Computed values

- Cl-covered GaN(0001), θ = 0.75 per top Ga atom, recoil ejection of GaCl from the surface, collective outward-normal kick to GaCl including bridging ligands, 3 Ga-N, 1 Ga-Cl and 1 Cl-Ga surface bonds, Ga 2.12 Å below the highest atom, 1.05 nm² cell, 0 K: r²SCAN molecular dynamics (remark: not checked against measurements) estimated outward kinetic energy of the ejected GaCl₃ after a recoil of 9.278 eV 0.69 eV, estimated outward kinetic energy of the ejected GaCl₃ after a recoil of 10.41 eV 1.04 eV, estimated outward kinetic energy of the ejected GaCl₃ after a recoil of 10.98 eV 1.24 eV